Crystal & Space group & Functional & Calculated onset above band gap [eV] & Onset of direct absorption at 10 per μm [eV] & Direct absorption at 589 nm [per μm] & Efficiency of an ideal solar cell 0.5 μm thick by direct absorption [%] \\
\hline
Ac$_2$S$_6$Tl$_2$U & C2/m, monoclinic & r2SCAN+rVV10 shifted to the HSE06 gap & 0.14 & 4.34 & 0.00 & 3.9 \\
In$_2$O$_6$Zn$_3$ & P2$_1$/m, monoclinic & r2SCAN shifted to the HSE06 gap & 0.03 & 3.59 & 0.00 & 13.0 \\
In$_3$Na$_3$S$_8$Sn & R-3m, rhombohedral & r2SCAN shifted to the HSE06 gap & 0.74 & 4.02 & 0.00 & 3.3 \\
Ba$_3$OP$_3$Ta & Pnma, orthorhombic & r2SCAN+rVV10 shifted to the HSE06 gap & 0.23 & 2.20 & 4.2 & 21.1 \\